Simulation summary

formula; symmetry; system; method; remark; result
Ti5Si; R32; dilute As solute; DFT-r2SCAN; it replaces Si; "enthalpy of solution at saturation 0.55 eV; relaxation volume ΔV_rel 1.0 Å³ per solute atom"
diamond cubic Si; Fd-3m; Sn on Si's site next to interstitial Cu; DFT-HSE06; -; "(+/0) charge transition level above the VBM 1.06 eV; (+/0) charge transition level below the CBM 0.09 eV"
ilmenite-type ZnSnO3; R-3; O vacancy, in the growth that favours it most; r2SCAN with HSE06 band edges; further charges may be stable; "defect formation energy of the +2 charge state for EF at the valence band edge -3.68 eV; defect formation energy of the +1 charge state for EF at the valence band edge -1.18 eV; defect formation energy of the 0 charge state for EF at the valence band edge 1.37 eV"
monoclinic hafnium oxide; -; interstitial tantalum atom; r2SCAN with HSE06 band edges; -; "(2+/+) charge transition level above the VBM 4.10 eV; (2+/+) charge transition level below the CBM 1.59 eV; (+/0) charge transition level above the VBM 4.39 eV; (+/0) charge transition level below the CBM 1.30 eV; (0/−) charge transition level above the VBM 4.89 eV; (0/−) charge transition level below the CBM 0.79 eV"
α-alumina; -; substitutional fluorine on the oxygen site adjacent to substitutional titanium on the aluminum site; DFT-r2SCAN; -; "lowest energy found at a separation of 3.22 Å relative to the nearest-neighbor pair (charge state +2) -0.11 eV; lowest energy found at a separation of 3.43 Å relative to the nearest-neighbor pair (charge state +2) -0.13 eV; lowest energy found at a separation of 3.56 Å relative to the nearest-neighbor pair (charge state +2) -0.16 eV; lowest energy found at a separation of 3.86 Å relative to the nearest-neighbor pair (charge state +2) -0.16 eV; lowest energy found at a separation of 4.16 Å relative to the nearest-neighbor pair (charge state +2) -0.13 eV; lowest energy found at a separation of 4.33 Å relative to the nearest-neighbor pair (charge state +2) -0.16 eV"
cobalt phosphoselenide (CoPSe); Pbca; (010) slab, Se termination above CoP; DFT-r2SCAN; -; theoretical energy gap at the surface 0.38 eV
BeCdSi2As4; I-4; (100) surface, ending in 2 As over BeCdSi2; DFT-r2SCAN; -; surface relaxation Δz of the outer As atoms (relative to the slab center, outward positive) -0.08 Å
Sr3AlO4F; I4/mcm; (101) surface, ending in half a plane of O2F over Sr, O, SrAl, O, Sr, O2F and Sr, from the bulk band edges; DFT-HSE06; -; E_vac − E_VBM 5.98 eV
MgCd3Te4; Amm2; Mg vacancy, in the growth that favours it most; r2SCAN+rVV10 with HSE06 band edges; further charges may be stable; "defect formation energy of the +2 charge state for EF at the valence band edge 1.66 eV; defect formation energy of the 0 charge state for EF at the valence band edge 2.19 eV; defect formation energy of the -1 charge state for EF at the valence band edge 2.34 eV; defect formation energy of the -2 charge state for EF at the valence band edge 3.18 eV"
TiSn7O16(110) surface; Immm; 4 O termination above 4 Sn, from the bulk band edges; DFT-r2SCAN; -; E_vac − E_VBM 8.36 eV
Sr2ScGaS5; Cmc21; substitutional silicon on the gallium site; r2SCAN with HSE06 band edges; -; "(+/0) charge transition level above the VBM 2.40 eV; (+/0) charge transition level below the CBM 0.54 eV"
rutile tin dioxide; -; diffusion of the Al_Sn-V_Sn complex, -5 charge state; DFT-r2SCAN; "The guest and the vacancy have formal charges of one sign, so they may repel, and be kept together only by the definition; this method missed its lab check"; E_mig for diffusion in three dimensions 2.06 eV
zincblende gallium antimonide; -; interstitial fluorine diffusion, -1 charge state; RPA+ on r2SCAN's orbitals; not checked against measurements; E_mig for diffusion in three dimensions 0.72 eV
Ruddlesden-Popper Ca4Ti3O10(001) surface; -; O termination above Ca; DFT-r2SCAN; -; mean in-plane tensile surface stress 0.6 N/m
Cu2Ga2TeS3; C2; N on S's site, site 2b at 0 0.78 0.5, in the growth that favours it most; r2SCAN with HSE06 band edges; -; defect formation energy at mid-gap 1.68 eV
majindeite (Mg2Mo3O8); -; magnesium vacancy, site 2b at 1/3 2/3 0; r2SCAN with HSE06 band edges; -; "(−/2−) charge transition level above the VBM 1.49 eV; (−/2−) charge transition level below the CBM 1.49 eV"